DFT results

BaPd$_2$Al$_2$ [I4/mmm] was studied in DFT-r2SCAN, where its theoretical density equals 6.11 g/cm^3, its decomposition energy (negative if stable) equals 65 meV atom⁻¹, its cohesive energy equals 4.18 eV per atom and its electronic density of states at the Fermi level N(E$_F$) equals 0.46 per eV per atom.